First-principles data

Crystal  Case  Method  Remark  Depth of the projectile (at 18.2 fs) [Å]  Depth of the projectile (at 22.2 fs) [Å]  Depth of the projectile (at 28.8 fs) [Å]  Depth of the projectile (at 38.3 fs) [Å]  Depth of the projectile (at 44.7 fs) [Å]  Depth of the projectile (at 50.6 fs) [Å]
clean W(100) surface  one impact of a neutral 15 eV He atom, incident along the normal, on a line that passes 1.21 Å from W at the top and 1.58 Å from W at the top, slab at 0 K, depths below the host's highest atom, negative above it  r2SCAN molecular dynamics  one trajectory, not a mean  0.44  0.85  0.79  -0.25  -1.53  -2.82